Simulation summary

Zn on the Al site in A15 AlMo3 (substituted fraction x = 1/8) was studied in r2SCAN+D3(BJ), where its substitution energy equals 1.00 eV.
the B3N2P (100) surface in I-4m2, tetragonal (t_film = 5.5 Å) was studied in r2SCAN meta-GGA, where its surface energy equals 1.30 J/m2.
the TiGeO4 (100) surface in I-4m2, tetragonal (t_film = 5.6 Å) was studied in HSE06 hybrid DFT, where its mean distance to the nearest neighbour equals 1.812 Å, its distance between the film's outermost nuclei equals 4.474 Å and its shortest distance between two atoms equals 1.741 Å.
Neutral O at an interstitial site in TiZr2NaF11 in C2/m, monoclinic (periodic cell with 30 atoms) was studied in HSE06 hybrid DFT, where its theoretical gap between filled and empty levels equals 2.510 eV, its net spin moment of the cell equals 2 μB and its largest spin moment on one atom equals 0.787 μB.
Within r2SCAN meta-GGA, La2Ni2Ga in Cmmm is found to have a lattice constant a of 3.949 Å, a lattice constant b of 13.93 Å, a lattice constant c of 3.910 Å, a density of 7.176 g/cm³, a mean distance to the nearest neighbour of 2.710 Å and a shortest distance between two atoms of 2.478 Å.
Sn2AuNi2Sb2 in R-3m, rhombohedral was studied in MACE-MPA-0 (machine-learned potential), where its volume equals 20.9 Å³/atom.
NiLi2O2 in P-3m1, trigonal was studied in LDA+U+SOC, where its magnetic moment equals 0.40 μB/atom.
CrMgRbBr6 in P312, trigonal was studied in DFT (PBEsol), where its magnetic moment equals 0.33 μB/atom.
Within r2SCAN meta-GGA, Pd on the Co site in Co2ZrBSi in I4mm, tetragonal (substituted fraction x = 1/10) is found to have a density of states within about 0.4 eV of the Fermi level of 0.466 states/eV per atom.
the Au6SrGe (11-20) surface in R-3m, rhombohedral (t_film = 13.7 Å) was studied in PET-OMat-S (machine-learned potential), where its surface energy equals 0.63 J/m2.
Within r2SCAN+rVV10+SOC, the GaIn2As2Sb (100) surface in I-4m2, tetragonal (t_film = 4.3 Å) (remark: doubtful: it includes the strain energy of another functional's geometry) is found to have a surface energy of 0.54 J/m2.
The (100) surface of FeCo4 in I4/m (9.4 Å film) was studied in HSE06 hybrid DFT (remark: doubtful: it includes the strain energy of another functional's geometry), where its surface energy equals 2.42 J/m2.
Within HSE06 hybrid DFT, a neutral Au monovacancy (next to 8 Au, 1 Ba and 5 Pd) in Au7Pd5Ba in C2, monoclinic (26-atom simulation cell, with respect to the elemental phases) (remark: doubtful: it includes the strain energy of another functional's geometry) is found to have a formation energy of 0.85 eV.
Within DFT (PBEsol), Ga substituting for Zn in Mg5Ag5Zn2 in C2/m (1 in 6) is found to have a substitution energy of -0.22 eV.
The (001) surface of Pt2AuAg8 in C2/m (6.1 Å film) was studied in DFT (PBEsol), where its density of states within about 0.2 eV of the Fermi level equals 0.311 states/eV per atom.
Within PET-OMAD-S (machine-learned potential), WZrBaN4 in P2_1/m, monoclinic is found to have a lowest optical phonon at the zone centre (negative if imaginary) of -47.79 cm⁻¹.